{"formula": "the reaction SiHOC(CH3)(CHC(CH3)(O))* → SiOC(CH3)(CHC(CH3)(O))* + H* on Co/Si-terminated CoSi(100)", "xc": "rev-vdW-DF2", "remark": "this method missed its lab check", "E_TS − E_IS, with the adsorbed reactant as initial state [eV]": 0.43}
{"formula": "reaction Ru(dmbd)(CO)3* → Ru(CH3C(CH)C(CH2)CH3)(CO)3* + H* on Ru(0001) precovered with 3.8 NH per nm²", "case": "1.59 nm² cell, dmbd: 2,3-dimethylbutadiene", "xc": "r2SCAN+rVV10//rev-vdW-DF2", "remark": "the same calculation in rev-vdW-DF2 missed its lab check on clean surfaces' barriers; DFT didn't follow the whole path", "E_TS − E_IS, with the adsorbed reactant as initial state [eV]": 0.59, "E_TS − E(gas-phase reactant) [eV]": -3.13, "difference in gas-referenced transition-state energy between the covered and clean surfaces (covered − clean) [eV]": 1.09}
{"formula": "scission of surface-bound CCHCHCHCCHCH2CO into surface-bound CH2CHCCHCHCHC and CO on Rh(111)", "xc": "rev-vdW-DF2", "remark": "this method missed its lab check", "E_TS − E_IS, with the adsorbed reactant as initial state [eV]": 0.82}
{"formula": "CH3* dissociation to CH2* + H* at the (111) surface of molybdenum", "xc": "rev-vdW-DF2", "remark": "this method missed its lab check", "E_TS − E_IS, with the adsorbed reactant as initial state [eV]": 0.70}
{"formula": "the reaction CCC* → C2* + C* on Ir(211)", "xc": "RPBE//rev-vdW-DF2", "remark": "the barrier may be too low, as DFT didn't follow the whole path", "E_TS − E_IS, with the adsorbed reactant as initial state [eV]": 1.37}